| compound | space group | method | result |
|---|---|---|---|
| trigonal BiBr₆CdCs | #149 | GGA-PBEsol | isotropic shear modulus μ (Hill approximation) 4.14 GPa; modulus of elasticity (Hill average) 11.16 GPa; c11 22.41 GPa; c12 12.54 GPa; c13 9.40 GPa |
| orthorhombic AsSbSiZn | #24 | PET-MAD-S 1.6 (machine-learned potential) | isotropic shear modulus μ (Hill approximation) 36.69 GPa; modulus of elasticity (Hill average) 91.35 GPa; ν_H 0.245; longitudinal wave speed c_L in a polycrystal 4.694 km s⁻¹; transverse wave speed c_T in a polycrystalline solid 2.728 km s⁻¹; Debye temperature from elastic constants 310.6 K |
| tetragonal Au₂O₄Sc | #88 | SevenNet-l3i5 (machine-learned potential) | isotropic shear modulus μ (Hill approximation) 46.81 GPa; modulus of elasticity (Hill average) 127.4 GPa; c11 242.2 GPa; c12 119.1 GPa; c13 110.1 GPa; c33 216.8 GPa |
| monoclinic C₄Ta₇Zr | #6 | PET-MAD-S 1.6 (machine-learned potential) | isotropic shear modulus μ (Hill approximation) 124.5 GPa; modulus of elasticity (Hill average) 317.3 GPa; ν_H 0.275; longitudinal wave speed c_L in a polycrystal 5.380 km s⁻¹; transverse wave speed c_T in a polycrystalline solid 2.998 km s⁻¹; Debye temperature from elastic constants 411.9 K |